We ran r2SCAN meta-GGA on an In atom (bonded to 6 O; 3.62 Å from the defect) at an O vacancy with one H 3.6 Å away (charge -1; as H on metal; the missing O was bonded to 3 In and 1 Ga; the metals nearest to the vacant site are Ga at 1.3 Å, In at 1.7 Å, In at 2.6 Å, In at 2.6 Å and In at 3.7 Å) in amorphous In-Ga oxide (In:Ga = 3:1) (remark: such values missed their lab check, which had only other elements; a learned potential made the glass; metals trap two of the electrons, and in HSE06 such forms are almost never as stable as charge +1) and found that its ¹¹⁵In NMR quadrupolar coupling parameter C_Q is -121 MHz and its electric-field-gradient (EFG) asymmetry η is 0.21.
When an In atom (bonded to 5 O at 2.05 to 2.32 Å) in In₂O₃ with an amorphous structure (defect-free, melt-quenched sample 6) is calculated with r2SCAN meta-GGA (remark: such values missed their lab check, which had only other elements; a learned potential made the glass), the ¹¹⁵In NMR quadrupolar coupling parameter C_Q is -189 MHz and the electric-field-gradient (EFG) asymmetry η is 0.30.
We ran LAK on r2SCAN geometries on an In atom (bonded to 6 O; 3.45 Å from the defect) at interstitial H (charge -1; as a hydroxyl; nearest metals Zn at 2.6 Å, In at 2.6 Å, In at 2.7 Å, In at 2.8 Å and In at 2.8 Å) in amorphous In-Zn-O with In:Zn = 5:1 (remark: such values missed their lab check, which had only other elements; a learned potential made the glass; it may ionize in a larger cell; metals trap two of the electrons, and in HSE06 such forms are almost never as stable as charge +1; includes a lasting rearrangement of the glass; the sign means little, as η is near 1) and found that its ¹¹⁵In NMR quadrupolar coupling parameter C_Q is 142 MHz.
When an In atom (bonded to 6 O at 2.11 to 2.28 Å) (the higher in coupling of 2 such) in In-Ga-Zn oxide (amorphous, 3:2:1 metal atomic ratio) (defect-free, melt-quenched sample 5) is calculated with HSE06 on r2SCAN geometries (remark: such values missed their lab check, which had only other elements; a learned potential made the glass), the ¹¹⁵In NMR quadrupolar coupling parameter C_Q is 182 MHz.
When an In atom (bonded to 6 O; 3.86 Å from the defect) at interstitial H (charge -1; as a hydroxyl; nearest metals In at 2.4 Å, In at 2.5 Å, In at 2.6 Å, Zn at 2.6 Å and In at 2.9 Å) in amorphous In-Zn oxide (In:Zn = 2:1) is calculated with r2SCAN meta-GGA (remark: such values missed their lab check, which had only other elements; a learned potential made the glass; the structure isn't a minimum in HSE06; it may ionize in a larger cell; metals trap two of the electrons, and in HSE06 such forms are almost never as stable as charge +1; includes a lasting rearrangement of the glass), the ¹¹⁵In NMR quadrupolar coupling parameter C_Q is -274 MHz and the electric-field-gradient (EFG) asymmetry η is 0.38.
When an In atom (bonded to 6 O at 2.05 to 2.48 Å) in amorphous In-Ga-Zn oxide (In:Ga:Zn = 2:1:3) (defect-free, quenched sample 7) is calculated with r2SCAN meta-GGA (remark: such values missed their lab check, which had only other elements; a learned potential made the glass), the ¹¹⁵In NMR quadrupolar coupling parameter C_Q is -352 MHz and the electric-field-gradient (EFG) asymmetry η is 0.36.
We ran r2SCAN meta-GGA on an In atom (bonded to 6 O at 2.05 to 2.59 Å) in amorphous In-Ga-O with In:Ga = 1:1 (defect-free, melt-quenched sample 5) (remark: such values missed their lab check, which had only other elements; a learned potential made the glass; the sign means little, as η is near 1) and found that its ¹¹⁵In NMR quadrupolar coupling parameter C_Q is 67 MHz and its electric-field-gradient (EFG) asymmetry η is 0.99.
We ran r2SCAN meta-GGA on an In atom (bonded to 5 O at 2.08 to 2.21 Å) in In-Ga-Zn oxide (amorphous, 3:1:1 metal atomic ratio) (defect-free, melt-quenched sample 8) (remark: such values missed their lab check, which had only other elements; a learned potential made the glass) and found that its ¹¹⁵In NMR quadrupolar coupling parameter C_Q is 281 MHz and its electric-field-gradient (EFG) asymmetry η is 0.68.
When an In atom (neighbours O at 2.10, 2.17, 2.17 and 2.39 Å; H at 1.79 Å; nearest metal Zn at 3.02 Å; 1.79 Å from the defect) at an O vacancy with one H 2.7 Å away (charge -1; as H on metal; the missing O was bonded to 2 In and 2 Zn; the metals nearest to the vacant site are In at 1.7 Å, Zn at 1.9 Å, In at 2.0 Å, Zn at 2.7 Å and Ga at 3.6 Å) in amorphous In-Ga-Zn oxide (In:Ga:Zn = 5:1:6) is calculated with r2SCAN meta-GGA (remark: such values missed their lab check, which had only other elements; a learned potential made the glass; it may ionize in a larger cell; metals trap two of the electrons, and in HSE06 such forms are almost never as stable as charge +1), the ¹¹⁵In NMR quadrupolar coupling parameter C_Q is -332 MHz and the electric-field-gradient (EFG) asymmetry η is 0.16.
We ran HSE06 on r2SCAN geometries on an In atom (bonded to 4 O; 3.56 Å from the defect) at an O vacancy with one H 2.6 Å away (charge -1; as H on metal; the missing O was bonded to 3 In and 1 Ga; the metals nearest to the vacant site are In at 1.7 Å, Ga at 2.2 Å, In at 2.2 Å, Ga at 2.5 Å and Ga at 3.5 Å) in amorphous In-Ga-O with In:Ga = 2:1 (remark: such values missed their lab check, which had only other elements; a learned potential made the glass; metals trap two of the electrons, and in HSE06 such forms are almost never as stable as charge +1) and found that its ¹¹⁵In NMR quadrupolar coupling parameter C_Q is 98 MHz.
We ran HSE06 on r2SCAN geometries on an In atom (bonded to 5 O and 2 H; to 6 O without the defect; 2.10 Å from the defect) at an O vacancy holding two H (charge 0; as two H on metals; the missing O was bonded to 1 In and 2 Ga; nearest metals Ga at 1.8 Å, In at 2.2 Å, Ga at 2.4 Å, Ga at 3.4 Å and Ga at 3.8 Å) in In-Ga-Zn oxide (amorphous, 2:3:1 metal atomic ratio) (remark: such values missed their lab check, which had only other elements; a learned potential made the glass) and found that its ¹¹⁵In NMR quadrupolar coupling parameter C_Q is 184 MHz.
When an In atom (bonded to 6 O; 3.78 Å from the defect) at interstitial H (charge -1; as a hydroxyl; nearest metals In at 2.7 Å, In at 2.8 Å, Zn at 2.9 Å, In at 3.2 Å and In at 3.3 Å) in In-Ga-Zn oxide (amorphous, 10:1:1 metal atomic ratio) is calculated with LAK on r2SCAN geometries (remark: such values missed their lab check, which had only other elements; a learned potential made the glass; it may ionize in a larger cell; metals trap two of the electrons, and in HSE06 such forms are almost never as stable as charge +1), the ¹¹⁵In NMR quadrupolar coupling parameter C_Q is -318 MHz.